DFT results

Calculations on hexagonal HfCoAl(10-10) surface in P-62m, No. 189 (5.9 Å thick layer) with HSE (remark: doubtful: it includes the strain energy of another functional's geometry) yield a surface energy per unit area of 2.32 J/m2.
With r²SCAN, we obtain for hexagonal TaFeGe(11-20) surface in P63mc, No. 186 (4.1 Å thick layer) a surface energy per unit area of 1.65 J/m2.
Calculations on the (111) surface of Ra2Sn in Fm-3m (4.9 Å film) with r2SCAN+SOC yield a surface energy per unit area of 0.30 J/m2.
With r2SCAN+D3(BJ), we obtain for orthorhombic Ru2PtAl3(100) surface in Cmmm, No. 65 (8.4 Å thick layer) a surface energy per unit area of 2.85 J/m2.
With GGA-PBEsol, we obtain for tetragonal Hf5NbFe4(110) surface in P4/mmm, No. 123 (4.4 Å thick layer) a surface energy per unit area of 2.14 J/m2.
With HISS+SOC, we obtain for tetragonal Mg2RhAu(110) surface in P4/mmm, No. 123 (13.7 Å thick layer) (remark: doubtful: it includes the strain energy of another functional's geometry) a surface energy per unit area of 1.31 J/m2.
With r²SCAN, we obtain for cubic PdAuIn2(110) surface in Fm-3m, No. 225 (9.4 Å thick layer) a surface energy per unit area of 0.57 J/m2.
Calculations on orthorhombic MoPd2(001) surface in Cmcm, No. 63 (11.1 Å thick layer) with SOGGA (remark: doubtful: it includes the strain energy of another functional's geometry) yield a surface energy per unit area of 2.25 J/m2.